crystal  symmetry  method  lowest optical phonon at the zone centre (negative if imaginary) [cm⁻¹]
Fe3 Ni8  C2/m  EAM (force field)  116.4
MgScZn3  Cmcm  MACE-MPA-0 (machine-learned potential)  54.73
InAl2C  P63/mmc  PET-OMAD-S (machine-learned potential)  22.30
Al2 La1 Rh1  Cmcm  PBEsol  80.68
Cd1 Se4 Te1 Zn4  R3m  Stillinger-Weber (force field)  36.94
Pd1 Si1 Ti1  P-62m  PBEsol  105.9
Fe5 Ga1  Cmmm  PBEsol  98.55
Mo2 N4 Ti1 V1  P3m1  PBEsol  147.1
B1 C1 Co1 Zr1  P4/nmm  SevenNet-0 (machine-learned potential)  94.94
Ag2 S2 Sr1  P-3m1  PBEsol  63.88
N2 Sc4 Se3  C2/m  PBEsol  80.21
In1 Mg1 Pt1  I4mm  PBEsol  109.5